compound & space group & case & theory & remark & result \\
\hline
a-Al$_2$O$_3$ (7.2 OH/nm²) & - & reaction O-H* + Ru(EtCp)(NC4H4) → O-Ru(NC4H4)* + EtCpH (Ru(EtCp)(NC4H4) = (ethylcyclopentadienyl)(pyrrolyl)ruthenium), 1.11 nm² supercell & rev-vdW-DF2//r2SCAN+rVV10 & r2SCAN+rVV10 missed its lab check on barriers; a lower path may exist; one patch of a glass that a learned potential made; the slab has a lower form & activation barrier relative to the adsorbed state 2.59 eV; apparent activation energy relative to the separated reactants 0.76 eV \\
hydroxylated m-HfO$_2$(-111) (2.3 terminal OH nm⁻², 2.3 bridging OH nm⁻²) & - & reaction O-H* + SiMe3(OMe) → O-SiMe3* + MeOH (first ligand exchange), 1.31 nm² surface cell & r2SCAN+rVV10 & - & new Si-O bond length in the product 1.63 Å \\
antipolar orthorhombic (Pbca) HfO2 with Gd on 12.5% of the cation sites, Ge on 6.25% of the cation sites and compensating vacancies on 3.12% of the O sites & - & stress-free, one quasi-random Hf26Gd4Ge2O62 cell & GGA-PBEsol & not checked against measurements; a more distorted form of the stress-free antipolar phase is lower; 4f levels left out & calculated band-gap energy (counting any defect levels) 3.38 eV \\
clean Si(100)-p(2×2) surface with asymmetric dimers & - & surface Si atom (bonded to 3 Si, and to S of the adsorbate; 0.5 Å below the adsorbate-free surface's top heavy atom) beside intact adsorbed EtSH, adsorbate coverage of 0.85 per nm² & r2SCAN on r2SCAN+rVV10 geometries & at best metastable, as a reacted form is lower & initial-state Bader charge of Si (no core hole) 0.06 e; net Bader charge of the core-ionized silicon atom, core-hole charge included -0.78 e \\
C–Rh pair (neutral atoms, isolated) & - & zero of energy at infinitely separated atoms, lowest electronic state obtained & scalar-relativistic ωB97M-V & not checked against measurements & pair potential V(r) at r = 0.15 Å 8896.6 eV; pair potential V(r) at r = 0.2 Å 5250.7 eV; pair potential V(r) at r = 0.25 Å 3321.0 eV; pair potential V(r) at r = 0.3 Å 2175.6 eV; pair potential V(r) at r = 0.35 Å 1475.7 eV; pair potential V(r) at r = 0.4 Å 1036.4 eV \\
reaction cod* + O* → cyclo[CCH2CH2CHCHCH2CH2CH]* + OH* on Rh(211) & - & cod: 1,5-cyclooctadiene & rev-vdW-DF2 & this method missed its lab check & energy barrier measured from the isolated adsorbed reactants 1.13 eV \\
an isolated pair of neutral N and Bi atoms & - & lowest electronic state found, relative to the separate atoms & scalar-relativistic Hartree-Fock & not checked against measurements; lacks spin-orbit coupling, which matters here & pair potential V(r) at r = 1.4 Å 12.48 eV; pair potential V(r) at r = 1.5 Å 7.406 eV; pair potential V(r) at r = 1.6 Å 4.249 eV; pair potential V(r) at r = 1.8 Å 1.189 eV; pair potential V(r) at r = 2 Å 0.271 eV \\
dissociation of adsorbed CH$_3$C(CH$_2$)NCH into CH$_2$C(CH$_2$)NCH* and H* on Si-terminated CoSi$_2$(111) & - & - & optB88-vdW//rev-vdW-DF2 & the same calculation in rev-vdW-DF2 missed its lab check & forward barrier E$_a$,fwd, referenced to the adsorbed reactant 1.08 eV \\
Sn-doped polar orthorhombic Hf$_{0.5}$Zr$_{0.5}$O$_2$ (Pca2₁) with Sn on 6.25% of cation sites & - & (001) layer biaxially strained by 0%, one Hf$_{15}$Zr$_{15}$Sn$_2$O$_{64}$ quasirandom cell, no configurational averaging & r2SCAN+rVV10 & - & ρ 8.218 g/cm3; effective polar vibrational mode frequency 307 cm-1 \\
the reaction CH3CH(CH3)OH* → CH3CH(CH2)OH* + H* on Co(0001) & - & - & harmonic transition-state theory on optB88-vdW//rev-vdW-DF2 & the same calculation in rev-vdW-DF2 missed its lab check on barriers & log10 of the rate constant of the forward reaction in s⁻¹ at 200 °C 3.3; log10 of the rate constant of the forward reaction in s⁻¹ at 300 °C 4.8; log10 of the rate constant of the forward reaction in s⁻¹ at 400 °C 5.9; lg(k$_{rev}$/s⁻¹) at 300 °C, site-normalised, unit coverages 6.7; log10 of the fraction of gas-phase collisions with the surface that lead to reaction at 300 °C -5.3 \\
PH$_3$ adsorbed on monolayer MoS$_2$ (freestanding) & - & coverage 0.72 × 10¹⁴ cm⁻², molecular state & ωB97M-V//r2SCAN+rVV10 & not checked against measurements & adsorption energy (negative if bound) -0.22 eV \\
isolated Ru adatom on W(110) whose top layer contains Ta at a fraction of 1/4 & - & - & GGA-PBEsol & not checked against measurements; the added element's arrangement is assumed & lowest-barrier direction's hop activation energy 1.189 eV \\
vacant O site near the boundary between non-crystalline Al$_2$O$_3$ and non-crystalline SiO$_2$ & - & mixed Al/Si coordination (1 Al, 1 Si), 0.1 Å inside a-SiO$_2$ from interface 2 & TASK & one site in one model; shallow levels aren't counted; a nearby site is lower; a lower state of another sort isn't counted; includes a wider rearrangement of the stack & lowest-formation-energy charge state with the Fermi level at the valence band edge of amorphous Al$_2$O$_3$ 2 e; charge state of lowest formation energy at the conduction band minimum of amorphous Al$_2$O$_3$ 0.00 e \\
gaseous WCl2 & - & name: tungsten dichloride & ωB97X-D3(BJ) & a ground state's spin is unsure & center–ligand internuclear distance R(W–Cl) 2.270 Å; angle subtended at W by two Cl atoms 140 ° \\
BN & F-43m & cobalt at the boron position, 1 × 10^20 defects per cm^3, each with charge -1 and 3 unpaired electrons, no phonon scattering by free carriers & r2SCAN + T-matrix and Boltzmann transport & this method missed its lab check on dopants that give free carriers; the defect's scattering is probably a little low; leaves out scattering by the defect's spin or reorientation & mode-averaged phonon-defect scattering rate at ν = 3 THz 0.58 ns⁻¹; mode-averaged phonon-defect scattering rate at ν = 4 THz 2.6 ns⁻¹; mode-averaged phonon-defect scattering rate at ν = 6 THz 76 ns⁻¹; mode-averaged phonon-defect scattering rate at ν = 8 THz 400 ns⁻¹; mode-averaged phonon-defect scattering rate at ν = 12 THz 75 ns⁻¹; mode-averaged phonon-defect scattering rate at ν = 16 THz 110 ns⁻¹ \\
gas-phase reaction PH2Me → PH + CH4 & - & - & transition-state theory on PBE0-D3(BJ) & not checked against measurements; the products need a change of spin & lg(k∞/s⁻¹) at T = 200 °C -15.2; lg(k∞/s⁻¹) at T = 300 °C -10.0; lg(k∞/s⁻¹) at T = 400 °C -6.4 \\
reaction Ti(N(CH3)2)2* → Ti(CH3NCH2)(N(CH3)2)* + H* on Si-terminated TiSi(210) (axes b < c < a) & - & - & RPBE//rev-vdW-DF2 & the barrier may be too low, as DFT didn't follow the whole path & forward barrier E$_a$,fwd, referenced to the adsorbed reactant 0.76 eV \\
benzaldehyde adsorbed on dried amorphous SiO2, with strained, exposed Si and 1.4 free OH per nm² & - & coverage 0.69 × 10¹⁴ cm⁻², molecular state & RPBE-D3//r2SCAN+rVV10 & the same calculation in r2SCAN+rVV10 missed its lab check; one small patch, and a learned potential made the glass; the surface is metastable, as it has a lower form; at best metastable, as a reacted form is lower in r2SCAN+rVV10 & adsorption energy (negative if bound) -1.23 eV \\
rutile GeO$_2$ & - & complex formed by nitrogen at the oxygen position and an oxygen vacancy, charge +2, spin 1/2, about C2v symmetry, nucleus: O with 3 Ge at 1.87 to 1.93 Å, 2.77 Å from the atom with the most spin, mean of 4 alike & r2SCAN on HSE06 geometries & - & C$_Q$(¹⁷O) 7.41 MHz; Voronoi spin population of the atom 0.009 electrons \\
the reaction Ir(acac)3* → Ir(CH3C(O)CC(CH3)O)(acac)2* + H* on Ir(111) precovered with 1.9 acac per nm² & - & 1.61 nm² cell, acac: acetylacetonate & harmonic transition-state theory on r2SCAN+rVV10//rev-vdW-DF2 & the same calculation in rev-vdW-DF2 missed its lab check on clean surfaces' barriers; the barrier may be too high, as the path starts above the reactants' lowest state; may be too fast, as any rise to the separated fragments isn't counted & log10 of the rate constant of the forward reaction in s⁻¹ at 200 °C 7.8; log10 of the rate constant of the forward reaction in s⁻¹ at 300 °C 8.1; log10 of the rate constant of the forward reaction in s⁻¹ at 400 °C 8.4 \\
Heusler MgNi$_2$In & Fm-3m & - & r²SCAN & not checked against measurements & electron-phonon coupling strength λ 0.254; transport electron-phonon coupling constant λ$_{tr}$ 0.276; ω$_{log}$ 11.9 meV \\
the gas-phase reaction RuO4 + B(OH)(OSiH3)2 → RuO3(OB(OSiH3)2)(OH) & - & second reactant: a molecular model of boron's hydroxyl; surface modeled: silica & PBE0-D3(BJ)//ωB97X-D3(BJ) & not checked against measurements & enthalpy barrier at 298 K with respect to the free reactants on the singlet potential energy surface 118.0 kJ mol⁻¹ \\
CH3N(CH2)CH3 adsorbed on Al-terminated γ-TiAl(110) & - & - & RPBE//rev-vdW-DF2 & the same calculation in rev-vdW-DF2 missed its lab check & energy of formation from CH$_4$(g), NH$_3$(g) and H$_2$(g) 3.49 eV \\
ZrO$_2$ with the monoclinic P21/c structure and dual cation substitution by Sr (6.25%) and Mo (6.25%) & - & cell and ions relaxed to zero stress, single Zr$_{28}$Sr$_2$Mo$_2$O$_{64}$ SQS cell & r2SCAN+rVV10 & not checked against measurements & Hill-averaged bulk modulus 137 GPa; isotropic aggregate shear modulus, (G$_V$ + G$_R$)/2 81 GPa \\